Computed values

DFT (r2SCAN) run on GaAl2B3N6 (#156), +3% shear strain between [11-20] and [1-100] finished: lowest zone-center optical phonon frequency (negative if imaginary) = 109.2 cm⁻¹, one-third of the trace of the high-frequency dielectric tensor = 4.765, long-wavelength refractive index n_∞ averaged over polarisation directions = 2.183
MACE-MPA-0 (machine-learned potential) run on La4O3Te3 (P2/m) finished: lowest zone-center optical phonon frequency (negative if imaginary) = -149.4 cm⁻¹
SevenNet-0 (machine-learned potential) run on MgSnZn2O4 (#12) finished: lowest zone-center optical phonon frequency (negative if imaginary) = -133.5 cm⁻¹
PET-OMat-S (machine-learned potential) run on SnZn2PSb (#99) finished: lowest zone-center optical phonon frequency (negative if imaginary) = 24.80 cm⁻¹